First-principles data

| compound | space group | system | method | result |
|---|---|---|---|---|
| rhombohedral RhNb₈ | R3̄ | (51̄4̄3) slab | DFT-r2SCAN | work function 3.79 eV |
| AgMgGaSe3 | Cm | (010) surface | r2SCAN+rVV10 | surface formation energy 0.45 J m⁻² |
| orthorhombic Zn₆Rh₅Mn | Immm | (011) slab | DFT-r2SCAN | surface formation energy 1.85 J m⁻² |
| tetragonal CdCu₂Sm₂ | P4/mbm | - | r2SCAN+rVV10 | V/N 21.5 Å^3/atom |
| Zn3Te2Se | Cc | - | an optimally tuned hybrid (PBE-based) | tuned fraction of short-range exact exchange 35.2 %; position variance ⟨r²⟩ − ⟨r⟩² of the tuning Wannier function 3.45 Å² |
| orthorhombic CrMnSeO₆ | P2₁2₁2 | - | r2SCAN+U+rVV10 | largest atom-resolved magnetic moment 4.14 μB; magnetization 0.00 T; FM stabilisation energy against the most favourable competing order -8 meV per magnetic atom |
| hexagonal MoZrN₂ | P6₃/mmc | (101̄3) slab | DFT-r2SCAN | surface formation energy 1.28 J m⁻² |
| orthorhombic ZnCuBa₂ | Amm2 | - | DFT-r2SCAN | largest atom-resolved magnetic moment 0.03 μB; magnetization 0.02 T; abs(P(EF)) 5 % |